Computed values

Formula & Symmetry & System & Functional & net magnetization [Bohr magnetons per atom] \\
\hline
HfMoS$_4$ & P$\bar{4}$m2 & on the lattice of HfZrS4 & PBEsol & 0.3 \\